Simulation summary

According to PBE, Al3As2Sb [I-4m2] ((001) biaxial strain, ε = +1%) has a lowest optical phonon at the zone centre (negative if imaginary) of 72.43 cm⁻¹.
According to HSEsol, Na2O (sodium oxide) [Pn-3m] (at p = 2 GPa) has a calculated smallest direct gap of 1.882 eV.